DFT results

Task: estimate the PBEsol on r2SCAN+rVV10 geometries result for a vacuum-separated ZrO$_{2}$ (001) slab containing 6 cation planes and constructed from the non-centrosymmetric orthorhombic structure (space group Pca2_1) (P along [001], 1×2 supercell, 2 each of OH⁻ on the (+) polar surface and H⁺ on the (−) polar surface, Zr-site doping with 2 Sc plus 1 O vacancy per 53 Å² supercell, Sc in cation layer 1 counted from the (+) surface) (remark: the same calculation in r2SCAN+rVV10 missed its lab check; includes a lasting rearrangement of the host; the doped film is only metastable with the dopants in the middle; includes a lasting rearrangement of the host with the dopants in the middle; includes a rearrangement of a face with the dopants in the middle).
Answer: segregation energy from the film's middle (negative if favorable) -0.154 eV per Sc